TaAl (P213), on the lattice of TaSi | LAK | density of states within about 0.2 eV of the Fermi energy 0.673 states/eV per atom
PbSi₄C (No. 44), -3.6% uniaxial strain along [010], other dimensions held | mBEEF | density of states within about 0.2 eV of the Fermi energy 0.236 states/eV per atom | uniaxial stress (+ tensile, − compressive) -7.108 GPa
Pb₂Cu₂ScCa (No. 164), +1% biaxial strain in the (0001) plane | DFT-LDA | density of states within about 0.2 eV of the Fermi energy 0.460 states/eV per atom | average in-plane normal stress (+ tensile, − compressive) 1.496 GPa
Sb₃AlN₃As (No. 6) | r2SCAN meta-GGA | density of states within about 0.2 eV of the Fermi energy 0.227 states/eV per atom
NbZrCN (No. 51) | r2SCAN meta-GGA | density of states within about 0.2 eV of the Fermi energy 0.214 states/eV per atom
AlSe (No. 194) | mTASK | density of states within about 0.2 eV of the Fermi energy 0.332 states/eV per atom | average Fermi velocity 5.719 10⁵ m/s
Co₂MnLa (No. 166) | r2SCAN meta-GGA | density of states within about 0.2 eV of the Fermi energy 1.147 states/eV per atom | average Fermi velocity 2.631 10⁵ m/s | spin polarization near the Fermi level -61.43 % | maximum local spin moment 3.605 μB
Ni₅V (No. 65) | DFT (PBEsol) | density of states within about 0.2 eV of the Fermi energy 1.095 states/eV per atom
β-Ti3Au (Pm-3n) | HISS+SOC | density of states within about 0.2 eV of the Fermi energy 0.646 states/eV per atom
Ni₅TiSb (No. 123) | HSE06 hybrid DFT | density of states within about 0.2 eV of the Fermi energy 0.304 states/eV per atom
Ru, +1% uniaxial strain along [1-100] | LDA (VWN)+SOC | density of states within about 0.2 eV of the Fermi energy 0.810 states/eV per atom | average Fermi velocity 6.437 10⁵ m/s
La₄PAsSb₂ (No. 10), +1% uniaxial strain along [001], other dimensions held | TM | density of states within about 0.2 eV of the Fermi energy 0.124 states/eV per atom
InCuSn₂ (No. 123), on the lattice of Ag2CuIn | LDA (VWN) | density of states within about 0.2 eV of the Fermi energy 0.365 states/eV per atom
Pb2Zn2S3Se (R-3m) | AM05 | density of states within about 0.2 eV of the Fermi energy 0.038 states/eV per atom
Al₂CoTi (No. 123) | DFT-LDA | density of states within about 0.2 eV of the Fermi energy 0.851 states/eV per atom | average Fermi velocity 3.074 10⁵ m/s | maximum local spin moment 0.000 μB
Ru₂SrGeAs (No. 107), +3% biaxial strain in the (001) plane | r2SCAN meta-GGA | density of states within about 0.2 eV of the Fermi energy 0.456 states/eV per atom | strain energy 24.17 meV/atom | average in-plane normal stress (+ tensile, − compressive) 6.707 GPa